Calculated properties

formula	space group	method	heat of formation [eV per atom]
Al$_4$C$_2$Ge	R3m, #160	LDA	0.13